First-principles data

When a neutral N vacancy (next to 1 Al and 3 Ga) in Ga2AlN2P (space group P63mc) (36-atom cell) is calculated with r2SCAN, the mean density of states in a window of roughly ±0.4 eV centred on EF is 0.116 states/eV per atom.
When Pt4Pd3Al (space group C2/m) is calculated with HSE06, the mean density of states in a window of roughly ±0.4 eV centred on EF is 0.721 states/eV per atom.
We ran HSE06 on the neutral point defect Nb_W in ZrNbW4 (space group F-43m) (supercell of 24 atoms) and found that its mean density of states in a window of roughly ±0.4 eV centred on EF is 0.353 states/eV per atom.
When the neutral point defect Au_Pd in PdAuBi6 (space group R-3) (supercell of 32 atoms) is calculated with r2SCAN, the mean density of states in a window of roughly ±0.4 eV centred on EF is 0.488 states/eV per atom.